Simulation summary

DFT (r2SCAN) gives the neutral hafnium self-interstitial in monoclinic HfTiN (C2/m) (36-atom cell) a density of states within about 0.4 eV of the Fermi level of 0.594 states/eV per atom.